DFT results

WMo₃Te₂Se₆ (space group P3m1), at 300 kelvin by r²SCAN+rVV10 => median heat-carrier MFP 120 nm, median velocity of the phonons responsible for heat conduction 2.6 km/s, median relaxation time of heat-carrying phonons 37 ps
gillespite (BaFeSi₄O₁₀) by r²SCAN+U => magnetic moment 0.2 μ_B/atom
Cs3MnI5 (space group I4/mcm) by r²SCAN+U+rVV10 => max. phonon frequency 212 1/cm, highest Γ-point LO phonon wavenumber 212 1/cm, ⟨ωph⟩ 68 1/cm, Debye temperature θD from the average phonon frequency 130 K, width of the largest phonon bandgap 66 1/cm, zero-point energy correction 12.7 meV per atom
Ba4Mn3ZrO12 (space group R-3m), at 300 K by r²SCAN+U => upper cut-off frequency enclosing 50% of the integrated spectral thermal conductivity κ(ω) 62 1/cm, upper cut-off frequency enclosing 90% of the integrated spectral thermal conductivity κ(ω) 263 1/cm